DFT results

r²SCAN+rVV10 run on Ca2 Cd1 Co3 in R-3m (remark: without LO-TO splitting) finished: highest zone-center phonon frequency = 227 cm-1
PET-OMAD-S (machine-learned potential) run on As3 Sc2 Y1 in I4/mmm (remark: without LO-TO splitting) finished: highest zone-center phonon frequency = 233 cm-1
MACE-MPA-0 (machine-learned potential) run on In1 Ni2 in C2/m (remark: without LO-TO splitting) finished: highest zone-center phonon frequency = 214 cm-1
GGA-PBEsol run on Ta1 Ti2 W6 in C2/m (remark: without LO-TO splitting) finished: highest zone-center phonon frequency = 291 cm-1
MACE-MPA-0 (machine-learned potential) run on C5 Si4 V1 in R3m (remark: without LO-TO splitting) finished: highest zone-center phonon frequency = 830 cm-1
MACE-MPA-0 (machine-learned potential) run on Ca1 Cd1 Cu4 O6 in Pmm2 (remark: without LO-TO splitting) finished: highest zone-center phonon frequency = 555 cm-1
PET-OMat-S (machine-learned potential) run on C4 Mo1 Nb2 Ta1 in Cm (remark: without LO-TO splitting) finished: highest zone-center phonon frequency = 669 cm-1
HSE06 hybrid DFT run on Ca2 Sn1 Te3 in P-3m1 (remark: without LO-TO splitting) finished: highest zone-center phonon frequency = 217 cm-1